Calculated properties

compound; symmetry; theory; result
pyrite-type SiAs2; Pa-3; r2SCAN meta-GGA; bulk modulus 90 GPa
Os2Cs4OCl10; Pbca; r2SCAN+rVV10; "electrons per atom (filled shells, Cs 5p) 6.0; band centre from the valence band top (filled shells, Cs 5p) -7.41 eV; electrons per atom (filled shells, Os 5d) 6.0; band centre from the valence band top (filled shells, Os 5d) -2.81 eV; electrons per atom (filled shells, O 2p) 4.5; band centre from the valence band top (filled shells, O 2p) -6.74 eV"
Sn4Cu3PtCa2; P-4m2; r2SCAN meta-GGA; "mean Bader basin volume (Ca) 15.0 Å³; mean Bader basin volume (Pt) 26.5 Å³; mean Bader basin volume (Cu) 18.3 Å³; mean Bader basin volume (Sn) 25.7 Å³"
SnCoU; P-62m; r2SCAN meta-GGA; "resistivity times mean free path along worst axis 48.8 ×10⁻¹⁶ Ω m²; spin polarisation of current -27 %"
CrO3; Ama2; r2SCAN+rVV10 shifted to the HSE06 gap; "onset of direct absorption at 1 per μm 3.49 eV; calculated onset above band gap 0.08 eV; onset of direct absorption at 10 per μm 3.74 eV; direct absorption at 589 nm 0.00 per μm; efficiency of an ideal solar cell 0.5 μm thick by direct absorption 1.3 %"
YFeGa3; Pm-3m; r2SCAN meta-GGA; calculated band gap 0.00 eV
PuSr2O5; C2/c; r2SCAN meta-GGA; energy of formation -3.08 eV/atom
C10H15N5O2; P-1; r2SCAN+rVV10; bulk modulus 12 GPa
BaSrHfZrO6; P21; r2SCAN meta-GGA; "electron density of states mass 0.89 m_e; effective density of conduction states at 300 K 2.1e+19 per cm³; distance to the next conduction band 0.00 eV; hole mass 3.0 m_e; hole density of states mass 8.1 m_e; effective density of valence states at 300 K 5.8e+20 per cm³"
RuBi2O5; P21/c; r2SCAN meta-GGA; mean spins with what they induce (Ru) 1.84 μB
PtCuPS2; Cmc21; HSE06 hybrid DFT; calculated band gap 0.71 eV
Cu4GeP8; I41/a; r2SCAN meta-GGA; "mean Bader basin volume (Cu) 13.5 Å³; mean Bader basin volume (Ge) 15.1 Å³; mean Bader basin volume (P) 18.2 Å³"